Calculated properties

When mobile holes (h⁺) in cesium silver niobium sulfide (Cs₂AgNbS₄) (space group Fddd, no. 70) is calculated with HSE06 + SOC, the Seebeck coefficient at 300 K and a carrier concentration of 1e+18 cm⁻³ is 688 μV K⁻¹, the Seebeck coefficient at 300 K and a carrier concentration of 1e+19 cm⁻³ is 490 μV K⁻¹, the Seebeck coefficient at 300 K and a carrier concentration of 1e+20 cm⁻³ is 293 μV K⁻¹ and the Seebeck coefficient at 300 K and a carrier concentration of 1e+21 cm⁻³ is 103 μV K⁻¹.
When electron transport in monoclinic B₁₂C₂Mg is calculated with r²SCAN + SOC, the Seebeck coefficient at 300 K and a carrier concentration of 1e+18 cm⁻³ is -394 μV K⁻¹, the Seebeck coefficient at 300 K and a carrier concentration of 1e+19 cm⁻³ is -206 μV K⁻¹, the Seebeck coefficient at 300 K and a carrier concentration of 1e+20 cm⁻³ is -101 μV K⁻¹ and the Seebeck coefficient at 300 K and a carrier concentration of 1e+21 cm⁻³ is -44 μV K⁻¹.
When mobile holes (h⁺) in lanthanum gallium aluminum oxide (La₂GaAlO₆) (space group C2/m, no. 12) is calculated with r²SCAN + SOC, the Seebeck coefficient at 300 K and a carrier concentration of 1e+18 cm⁻³ is 727 μV K⁻¹, the Seebeck coefficient at 300 K and a carrier concentration of 1e+19 cm⁻³ is 529 μV K⁻¹, the Seebeck coefficient at 300 K and a carrier concentration of 1e+20 cm⁻³ is 336 μV K⁻¹ and the Seebeck coefficient at 300 K and a carrier concentration of 1e+21 cm⁻³ is 173 μV K⁻¹.
When mobile holes (h⁺) in N₂Sr₆Te₃ (space group I4/mmm, no. 139) is calculated with HSE06 + SOC, the Seebeck coefficient at 300 K and a carrier concentration of 1e+18 cm⁻³ is 575 μV K⁻¹, the Seebeck coefficient at 300 K and a carrier concentration of 1e+19 cm⁻³ is 380 μV K⁻¹, the Seebeck coefficient at 300 K and a carrier concentration of 1e+20 cm⁻³ is 206 μV K⁻¹ and the Seebeck coefficient at 300 K and a carrier concentration of 1e+21 cm⁻³ is 73 μV K⁻¹.
When mobile holes (h⁺) in barium magnesium fluoride (Ba₂MgF₆) (space group I4/mmm, no. 139) is calculated with r²SCAN + SOC (remark: The holes are so heavy that they may hop rather than move in bands, which the calculation assumes), the Seebeck coefficient at 300 K and a carrier concentration of 1e+18 cm⁻³ is 816 μV K⁻¹, the Seebeck coefficient at 300 K and a carrier concentration of 1e+19 cm⁻³ is 618 μV K⁻¹, the Seebeck coefficient at 300 K and a carrier concentration of 1e+20 cm⁻³ is 420 μV K⁻¹ and the Seebeck coefficient at 300 K and a carrier concentration of 1e+21 cm⁻³ is 226 μV K⁻¹.
When holes in GeSi7 (space group P-43m) is calculated with r²SCAN + SOC (remark: The undoped crystal's own electrons and holes change the coefficient by 10 μV/K or more up to 10¹⁸ per cm³ at 600 K and up to 10¹⁹ at 900 K, and the second set's often at heavier doping and lower temperature too. Those values hang on the gap, and on giving electrons and holes the same relaxation time. r2SCAN usually makes a gap too narrow. HSE06 gives these bands a gap of 0.94 eV), the Seebeck coefficient at 300 K and a carrier concentration of 1e+18 cm⁻³ is 487 μV K⁻¹, the Seebeck coefficient at 300 K and a carrier concentration of 1e+19 cm⁻³ is 295 μV K⁻¹, the Seebeck coefficient at 300 K and a carrier concentration of 1e+20 cm⁻³ is 133 μV K⁻¹ and the Seebeck coefficient at 300 K and a carrier concentration of 1e+21 cm⁻³ is 34 μV K⁻¹.
When mobile holes (h⁺) in gallium selenide (GaSe₂) (space group P1̄, no. 2) is calculated with r²SCAN + SOC (remark: The undoped crystal's own electrons and holes change the coefficient by 10 μV/K or more up to 10¹⁸ per cm³ at 600 K and up to 10¹⁹ at 900 K, and the second set's often at heavier doping and lower temperature too. Those values, of which some even have their sign reversed, hang on the gap, and on giving electrons and holes the same relaxation time. r2SCAN usually makes a gap too narrow. HSE06 gives these bands a gap of 1.34 eV), the Seebeck coefficient at 300 K and a carrier concentration of 1e+18 cm⁻³ is 674 μV K⁻¹, the Seebeck coefficient at 300 K and a carrier concentration of 1e+19 cm⁻³ is 476 μV K⁻¹, the Seebeck coefficient at 300 K and a carrier concentration of 1e+20 cm⁻³ is 280 μV K⁻¹ and the Seebeck coefficient at 300 K and a carrier concentration of 1e+21 cm⁻³ is 99 μV K⁻¹.
We ran HSE06 + SOC on mobile holes (h⁺) in GeO₆S₂ (space group P2₁/c, no. 14) (remark: The holes are so heavy that they may hop rather than move in bands, which the calculation assumes) and found that its Seebeck coefficient at 300 K and a carrier concentration of 1e+18 cm⁻³ is 814 μV K⁻¹, its Seebeck coefficient at 300 K and a carrier concentration of 1e+19 cm⁻³ is 615 μV K⁻¹, its Seebeck coefficient at 300 K and a carrier concentration of 1e+20 cm⁻³ is 417 μV K⁻¹ and its Seebeck coefficient at 300 K and a carrier concentration of 1e+21 cm⁻³ is 220 μV K⁻¹.
When mobile holes (h⁺) in Ga₂SSe₂ (space group Cc, no. 9) is calculated with r²SCAN + SOC, the Seebeck coefficient at 300 K and a carrier concentration of 1e+18 cm⁻³ is 593 μV K⁻¹, the Seebeck coefficient at 300 K and a carrier concentration of 1e+19 cm⁻³ is 396 μV K⁻¹, the Seebeck coefficient at 300 K and a carrier concentration of 1e+20 cm⁻³ is 204 μV K⁻¹ and the Seebeck coefficient at 300 K and a carrier concentration of 1e+21 cm⁻³ is 70 μV K⁻¹.
We ran HSE06 + SOC on holes in Ca2Al2O5 (space group Fmmm) and found that its Seebeck coefficient at 300 K and a carrier concentration of 1e+18 cm⁻³ is 586 μV K⁻¹, its Seebeck coefficient at 300 K and a carrier concentration of 1e+19 cm⁻³ is 387 μV K⁻¹, its Seebeck coefficient at 300 K and a carrier concentration of 1e+20 cm⁻³ is 190 μV K⁻¹ and its Seebeck coefficient at 300 K and a carrier concentration of 1e+21 cm⁻³ is 34 μV K⁻¹.
When electrons in BiCuW2O8 (space group P-1) is calculated with r²SCAN + SOC (remark: The undoped crystal's own electrons and holes change the coefficient by 10 μV/K or more up to 10¹⁹ per cm³ at 900 K, and the second set's often at heavier doping and lower temperature too. Those values hang on the gap, and on giving electrons and holes the same relaxation time. r2SCAN usually makes a gap too narrow. HSE06 gives these bands a gap of 1.81 eV), the Seebeck coefficient at 300 K and a carrier concentration of 1e+18 cm⁻³ is -604 μV K⁻¹, the Seebeck coefficient at 300 K and a carrier concentration of 1e+19 cm⁻³ is -407 μV K⁻¹, the Seebeck coefficient at 300 K and a carrier concentration of 1e+20 cm⁻³ is -218 μV K⁻¹ and the Seebeck coefficient at 300 K and a carrier concentration of 1e+21 cm⁻³ is -66 μV K⁻¹.
We ran r²SCAN + SOC on electron transport in Bi₃FO₄ (space group R3̄m, no. 166) and found that its Seebeck coefficient at 300 K and a carrier concentration of 1e+18 cm⁻³ is -658 μV K⁻¹, its Seebeck coefficient at 300 K and a carrier concentration of 1e+19 cm⁻³ is -460 μV K⁻¹, its Seebeck coefficient at 300 K and a carrier concentration of 1e+20 cm⁻³ is -265 μV K⁻¹ and its Seebeck coefficient at 300 K and a carrier concentration of 1e+21 cm⁻³ is -95 μV K⁻¹.